First-principles data

With rev-vdW-DF2, we obtain for the reaction Rh(acac)(cod)* + O* → Rh(CH3C(O)CHC(CH2)O)(cod)* + OH* on Rh(211) (acac: acetylacetonate, cod: 1,5-cyclooctadiene) (remark: the barrier may be too low, as DFT didn't follow the whole path; the barrier may be far too high, as the path may not begin at the reactant's lowest pose) a H-O distance in the transition state (forming bond) of 1.14 Å, a magnitude of the transition state's imaginary frequency (rigid slab) of 814 cm-1, a net Bader charge on the adsorbate in the transition state of -1.13 e and a zero-point correction to the forward barrier of -0.12 eV.